According to DFT (r2SCAN), a pair of Mn atoms, each substituting for Ru, in ruthenium metal [No. 194] (96-site supercell, pair separation 4.69 Å, ideal site separation 4.69 Å, 2 common host neighbors, antiparallel spins) has a change in the relaxation volume on pairing of 0.0 Å³, a largest displacement of a host atom of 0.01 Å, a Bader charge of Mn of 0.69 e, a shortest Mn-Ru distance of 2.65 Å and a displacement of Mn off the lattice site of 0.00 Å. According to DFT (r2SCAN), O on N's site with added H near the interface of Al2O3 on GaN(0001) (6.2 Å deep in GaN, interface 2, N-face (000$\bar{1}$) GaN/Al$_{2}$O$_{3}$) (remark: one site in one model; not checked against measurements) has a binding energy (positive if bound) relative to a free H atom (charge +1 before and after) of -0.49 eV. According to ωB97M-V/SMD//B3LYP-D4, the first intermediate in the aqueous cleavage of the Si-O bond of Si(CF3)(OH)2-OSiH3 (a cluster model of a low-k film or a silane's monolayer) by HF with H3O⁺ (3 further explicit waters, etchant at 1 mol/L, its parts already together, associative path; at this point: adduct) has a Si-O Wiberg bond order (bond to the leaving group) of 0.69, an intrinsic atomic orbital charge on the central Si of 1.79 e, an intrinsic atomic orbital charge on the leaving O of -1.02 e and a Si-F Wiberg bond order (new bond) of 0.47. At the ωB97M-V//ωB97X-D3(BJ) level, the gas-phase dissociation BMe2(SiMe3) → BMe2 + SiMe3 (remark: not checked against measurements) shows a bond dissociation energy at 0 K of 3.72 eV. At the HSE06-D3(BJ)//r2SCAN+rVV10 level, the ligand transfer F* + Al(C2H5)3 → C2H5* + AlF(C2H5)2, which hands C2H5 to a top Al atom (originally bonded to 5 F) on α-AlF$_{3}$(01$\bar{1}$2), 5c site (periodic surface cell, 1.92 nm² in area) (remark: not checked against measurements) shows an energy of the most strongly bound state found (relative to the separated reactants) of -2.31 eV. At the DFT (r2SCAN) level, an O atom (bonded to 3 Ga; 2.93 Å from the defect) at an O vacancy holding one H (charge -1; as H on metal; the missing O was bonded to 1 In and 2 Ga; nearest metals Ga at 1.6 Å, Ga at 2.0 Å, In at 2.2 Å, Ga at 3.3 Å and Ga at 3.3 Å) in amorphous InGaO_x (In/Ga = 1/5) (remark: not checked against measurements; a learned potential made the glass; metals trap two of the electrons, and in HSE06 such forms are almost never as stable as charge +1; without the cell's charged background, about 0.2 eV higher per unit of positive charge; with the core hole its sign may differ) shows an initial-state O 1s binding-energy shift (relative to its element's mean in the defect-free film) of 0.12 eV and an initial-state O 1s binding-energy shift (relative to the same atom without the defect) of 0.05 eV. According to DFT (r2SCAN), O interstitial in amorphous In-Ga-Zn-O (In:Ga:Zn = 1:3:2) (remark: a learned potential made the glass; not checked against measurements; it may sooner change its charge at some sites; a lower hop is often missed) has a standard deviation over sites of the lowest single-hop barrier (charge -2, the spare oxide ion moves on) of 0.47 eV. At the DFT (r2SCAN) level, an O atom (bonded to 1 In and 2 Ga; to 1 In, 2 Ga and 1 Zn without the defect; 3.97 Å from the defect) at interstitial H (charge -1; as H on metal; nearest metals Zn at 1.6 Å, Ga at 1.8 Å, Ga at 2.4 Å, Ga at 2.8 Å and Ga at 2.9 Å) in In-Ga-Zn oxide (amorphous, 1:4:1 metal atomic ratio) (remark: such values missed their lab check; a learned potential made the glass; usually not the lowest form at this charge; includes a lasting rearrangement of the glass) shows a quadrupole coupling C_Q of ¹⁷O of 4.95 MHz and a field-gradient asymmetry η of 0.62. At the RPBE//rev-vdW-DF2 level, the dissociation of adsorbed RhO(CH$_{2}$CHCHCH$_{2}$) into adsorbed Rh(CH$_{2}$CHCHCH$_{2}$) and O on Rh(100) shows an activation barrier from the adsorbed reactant of 0.08 eV. According to PBEsol ΔSCF on r2SCAN geometries, the Si-As pair ($\mathrm{Si_{Ge}}$–$\mathrm{As_{Ge}}$) in rutile germanium oxide [No. 136] (charge +1, atom: O with 1 As at 1.84 Å, 1 Ge at 1.92 Å and 1 Si at 1.93 Å, 1.8 Å from the defect) (remark: such values missed their lab check) has a core-level O 1s binding-energy shift (relative to the perfect crystal) of 0.63 eV. According to LAK on r2SCAN geometries, an In atom (bonded to 5 O at 2.04 to 2.23 Å) in amorphous In-Ga oxide (In:Ga = 2:1) (defect-free, quenched sample 6) (remark: such values missed their lab check, which had only other elements; a learned potential made the glass) has a quadrupole coupling C_Q of ¹¹⁵In of 206 MHz. At the DFT (r2SCAN) level, substitutional Sb on the Si site ($\mathrm{Sb_{Si}}$) in sinoite (disilicon dinitride oxide) (M$_{tot}$ = 1 μ_B at q = 0, M$_{tot}$ = 0 μ_B at q = -1) (remark: such values missed their lab check) shows an emission width at 0 K (electron capture at charge 0) of 0.56 eV and an emission width at 0 K (hole capture at charge -1) of 0.55 eV. According to hybrid DFT (HSE06), interstitial H near SiO$_{2}$-covered polar faces of GaN (1.6 Å into the amorphous SiO2 from interface 1, the Ga face, (0001), of GaN against SiO2, bonded to 1 O at charge +1, bonded to 1 Ga at charge -1) (remark: one site in one model; the H stays a proton, with its electrons on the stack's own atoms) has a net spin moment (charge state 0) of 1 μB, a length of the H atom's shortest bond, to O (charge state 0) of 0.988 Å, an intrinsic atomic orbital (IAO) charge of the H atom (charge state 0) of 0.43 e and a largest Hirshfeld spin of one atom, on Ga (charge state 0) of 0.52 μB. According to PBE0-D3(BJ) on r2SCAN+rVV10 geometries, the reaction Al-O + H2S → Al-SH + H-O of one molecule with one Al-O bond in LaAlO$_{3}$ in non-crystalline form (at one 1.73 Å bond chosen for a low-energy saddle point, where the Al under attack has 4 O neighbours and the leaving O has 2 Al and 1 La, its other bonds lying at 114° and 138° to this one) (remark: barely checked against measurements; a learned potential made the glass; other bonds change too; probably about 0.2 eV too low, to judge by coupled cluster on molecules; the search is unsure in glasses with a metal; the attacked bond doesn't fully break) has an activation barrier (from the molecule's lowest state beside the bond) of 0.04 eV. According to DFT (r2SCAN), Nb on Si's site in 4H-SiC [P63mc] (4H polytype, quasi-cubic (k) Si site, neutral, 1 unpaired electron) (remark: rough, as its electronic state depends on the k-points; the force constants are rough) has a stretching force constant between Nb and C (the nearest C) of 14.2 eV/Å², a stretching force constant between Nb and C (the 2nd to 3rd nearest C) of 12.0 eV/Å² and a stretching force constant between Nb and C (the 4th nearest C) of 10.1 eV/Å². At the HISS level, an O vacancy with 2 La in place of 2 Hf beside it near the interface of orthorhombic HfO2(100) on amorphous SiO2 (located 0.7 Å inside the orthorhombic HfO$_{2}$ layer from interface 1) (remark: one site in one model; a lower state of another sort isn't counted; includes a wider rearrangement of the stack; a hybrid's energy for a metal is a doubtful reference; not checked against measurements) shows a passivation reaction energy (negative if exothermic) exchanging atoms with double hcp La and hcp Hf (Fermi level at mid-gap of orthorhombic HfO2) of 0.47 eV.